Calculations on ordered CsGeCl1.5Br1.5 in P-4m2 with PET-OMAD-S (machine-learned potential) (remark: without LO-TO splitting) yield an ω_max(Γ) of 190 1/cm.

Calculations on a sheet of ordered Cd0.5Zn0.5Cl2 (+3.6% biaxial strain in its plane) with GGA-PBE (remark: doubtful) yield a hole eff. mass (directional harmonic avg.) of 6.121 m0.

Calculations on NiPdSi4Ti2 in Pm (at 3 GPa) with GGA-PBEsol yield a mean atomic volume of 13.6 Å³/atom.

Calculations on GeMgN2 in R3m with PET-OMAD-S (machine-learned potential) yield a mean atomic volume of 12.0 Å³/atom.

With GGA-PBEsol, we obtain for AlBiCe2O6 in P4/mmm (remark: doubtful) a mean density of states in a window of roughly ±0.2 eV centred on E_F of 2.184 states/eV per atom.

Calculations on CGe in R-3m (at 6 GPa) with HSE06 yield a calculated E_gap of 0.83 eV.

With GGA-PBEsol, we obtain for VNbO4 in Cmmm (-0.8% biaxial strain in the (001) plane) a lattice parameter a of 6.516 angstrom, a cell length b of 6.607 angstrom, a cell length c of 2.976 angstrom, a ρ of 5.387 g cm⁻³, a ⟨d_NN⟩ of 1.965 angstrom and a shortest bond length from Nb to its first coordination sphere of 1.981 angstrom.

Calculations on K2PdBr3Cl in Amm2 with HSE06 yield a calculated E_gap of 2.55 eV.

With GGA-PBE, we obtain for NiSeSn in P213 (-2% biaxial strain in the (111) plane) a mean atomic volume of 18.6 Å³/atom.

With GGA-PBEsol, we obtain for ordered Sn0.5Si0.5C in P63mc (P3m1 order with 50% unlike pairs) an E − E(P3m1 order, 25% unlike pairs) of -10.16 meV atom⁻¹.

Calculations on PbBr2 in Pnma (-2% uniaxial strain along [100]) with HSE06@PBE yield a calculated E_gap of 3.24 eV.

Calculations on Cl3CuNa2 in P-3m1 with PET-OMat-S (machine-learned potential) (remark: without LO-TO splitting) yield an ω_max(Γ) of 241 1/cm.